Computed values

## TiN in P6_3/mmc, hexagonal
PBE results
ρ_calc: 5.355 g/cm^3
average nearest-neighbour interatomic distance: 2.127 angstrom
unit-cell edge length a: 2.941 angstrom
c: 5.123 angstrom
average distance between Ti and its 6 nearest neighbours: 2.127 angstrom
measured: TiN (cubic (fcc), Fm-3m): density = 5.4 g/cm³

## WMoTe2Se2 in P3m1, trigonal, 1 + 1 superlattice
rev-vdW-DF2 results
ρ_calc: 8.357 g/cm^3
average nearest-neighbour interatomic distance: 2.615 angstrom
unit-cell edge length a: 3.424 angstrom
c: 13.56 angstrom
average distance between W and its 6 nearest neighbours: 2.647 angstrom
average distance between Mo and its 6 nearest neighbours: 2.641 angstrom